Computed values

| compound | symmetry | theory | spin splitting between the conduction band edges [eV] |
|---|---|---|---|
| Na6MnF12 | P-1 | r²SCAN+U | 2.59 |